DFT results

We ran rev-vdW-DF2 on the reaction Mo(N(CH3)2)4* → Mo(N(CH3)2)3* + N(CH3)2* on Si-terminated tetragonal MoSi2(112) (remark: this method puts whole depositions too far uphill) and found that its reaction energy (each species adsorbed separately) is -2.41 eV.

We ran r2SCAN on r2SCAN+rVV10 geometries on the reaction As-As + HF → As-F + H-As of one molecule with one As-As bond in amorphous phase of As$_{2}$Se$_{3}$ (at one 2.51 Å bond picked as typical, with the attacked As bonded to 2 Se and 1 As, and the leaving As to 2 Se and 1 As at angles of 94° and 101° to the bond) (remark: the same calculation in r2SCAN+rVV10 missed its lab check on reaction energies; a learned potential made the glass) and found that its reaction energy (from the free gas and the empty glass, negative if favourable) is 0.87 eV.

When the elementary step H$_{2}$O(ads) + O(ads) → 2 OH(ads) on Ru(10$\bar{1}$5) precovered with 8.9 O atoms/nm² (1.35 nm² cell) is calculated with optB88-vdW//rev-vdW-DF2 (remark: not checked against measurements; the layer rearranges into a higher form than its reference, and a lower one may exist; the search may have missed a lower arrangement of the layer), the reaction energy (each species adsorbed separately) is -0.10 eV.

We ran r2SCAN+rVV10 on the etch step (*Ge)(*GeH)2GeH + Br2(g) → (*Ge)(*GeH)GeHBr + *GeHBr (Br2 breaking the Ge-Ge chain bond) on Ge(110), with one H on each top Ge atom (1.36 nm² cell) (remark: not checked against measurements) and found that its reaction energy (from the separated reactants to the product) is -1.17 eV and its reaction energy (from the separated reactants to the product, at the best site found) is -1.56 eV.

We ran r2SCAN+rVV10//rev-vdW-DF2 on the reaction Ti(cyclo[CCHCHCHCH])(CH3)2(Cp)* → Ti(CH3)2(Cp)* + cyclo[CCHCHCHCH]* on Si-terminated C49-TiSi2(021) (axes a < c < b) (remark: this method puts whole depositions too far uphill) and found that its reaction energy (each species adsorbed separately) is -0.20 eV.

When the reaction Na-O + NH3 → Na-NH2 + H-O of one molecule with one Na-O bond in amorphous phase of Na$_{2}$Si$_{2}$O$_{5}$ (at one 2.33 Å bond picked as typical, with the attacked Na bonded to 5 O, and the leaving O to 1 Si and 3 Na at angles of 94°, 101° and 113° to the bond) is calculated with r2SCAN on r2SCAN+rVV10 geometries (remark: the same calculation in r2SCAN+rVV10 missed its lab check on reaction energies; a learned potential made the glass; other bonds change too; the search is unsure in glasses with a metal; the attacked bond doesn't fully break), the reaction energy (from the free gas and the empty glass, negative if favourable) is 1.87 eV.

We ran RPBE//rev-vdW-DF2 on Hf(NH$_{2}$)F$_{2}$* → Hf(HF)(NH)F* on Hf/N-terminated HfN(100) (remark: this method puts whole depositions too far uphill) and found that its reaction energy (each species adsorbed separately) is 2.10 eV.

When the etch step (*Si)(*SiH)2SiH + H(g) → Si-H-Si, with the radical bridging the two atoms whose bond has parted (H• breaking the Si-Si chain bond) on (110) surface of silicon with every outermost atom terminated by a single hydrogen atom (1.25 nm² cell) is calculated with RPBE//r2SCAN+rVV10 (remark: not checked against measurements), the reaction energy (from the separated reactants to the product) is -0.30 eV.

We ran RPBE//rev-vdW-DF2 on the reaction CH3OH* → CH3* + OH* on Ir(211) precovered with 1.6 hfac per nm² (1.82 nm² cell, hfac: hexafluoroacetylacetonate) (remark: not checked against measurements) and found that its reaction energy (each species adsorbed separately) is -0.52 eV.

When the etch step *Hf + *OH + HCl(g) → *Hf-Cl + H2O(g) (HCl turning OH into H2O) on amorphous HfO2 with 6.7 OH per nm² (1.19 nm² cell) is calculated with HSE06-D3(BJ)//r2SCAN+rVV10 (remark: not checked against measurements; one patch of a glass that a learned potential made), the reaction energy (from the separated reactants to the separated products) is 0.40 eV, the reaction energy (from the separated reactants to the separated products, at the best site found) is -0.80 eV and the reaction energy (from the separated reactants to the adsorbed products, before desorption) is -0.66 eV.

When the reaction N2H4* → NH2NH* + H* on Rh(211) precovered with 1.7 (MeCp) per nm² (1.78 nm² cell) is calculated with r2SCAN+rVV10//rev-vdW-DF2 (remark: not checked against measurements; the layer has a lower arrangement that the search missed; the slab's lower magnetic state isn't used), the reaction energy (each species adsorbed separately) is -0.50 eV.

We ran RPBE//rev-vdW-DF2 on the reaction Si2H6* → SiH3SiH2* + H* on Si-terminated IrSi(011) (axes b < a < c) precovered with 8.9 Cl per nm² (1.57 nm² cell) (remark: not checked against measurements) and found that its reaction energy (each species adsorbed separately) is -0.47 eV.